Si–C bond cleavage in the low-k organosilicate cluster model Si(OH)F₂–CH₃ by F⁻ with NH₄⁺ in aqueous solution, associative mechanism, not the lowest pathway located, 3 additional explicit waters, preformed etchant complex at 1 mol/L / LC-ωPBE-D3(BJ)/SMD//B3LYP-D4 (remark: this method missed its lab check) / overall free-energy barrier ΔG‡ (25 °C, largest climb from the reactants or any earlier minimum): 157.1 kJ mol⁻¹
Si–O scission in Si(OH)F₂-OH by H₂F₃⁻(aq), 3 extra explicit H2O, [etchant] = 1 M, associative alternative to the lowest pathway found / r2SCAN-D4/SMD//B3LYP-D4 (remark: this method missed its lab check) / overall free-energy barrier ΔG‡ (25 °C, largest climb from the reactants or any earlier minimum): 33.1 kJ mol⁻¹